First-principles data

With TASK, we obtain for substitutional Si on an Hf site near the amorphous HfO2/amorphous SiO2 interface (0.3 Å deep in the a-HfO2 layer measured from interface 2, bonded to 7 O) (remark: one site in one model; not converged with the cell's size; the same calculation in HSE06 missed its lab check) an effective correlation energy U_eff at charge state 0 of 4.95 eV and an effective correlation energy U_eff at charge state -1 of -0.07 eV.
Calculations on N on O's site in amorphous In-Ga oxide (In:Ga = 1:5) (mean over sites) with HSE06 (relaxed in HSE06) (remark: a learned potential made the glass; not checked against measurements, and a related check on crystals missed) yield an effective correlation energy U_eff of 0.14 eV.
Calculations on a Si vacancy near the interface of a HfO2/SiO2 stack on Si(110) (2.7 Å into the Si from interface 4, the lower (110) face of Si against SiO2, at a site bonded to 4 Si) with HISS (remark: one site in one model; a nearby site is lower; a lower state of another sort isn't counted; the same calculation in HSE06 missed its lab check) yield an effective correlation energy U_eff at charge state -1 of 0.57 eV.
With HSE06 (relaxed in HSE06), we obtain for O_i defect in amorphous In-Zn oxide, cation ratio In:Zn = 1:1 (site hosting a peroxo group at defect charge 0, one O having Zn neighbors at 1.96 and 2.09 Å, its partner Zn at 2.06 Å and In at 2.13 Å) (remark: a learned potential made the glass; not checked against measurements, and a related check on crystals missed; one site in one model) an effective correlation energy U_eff of -0.79 eV.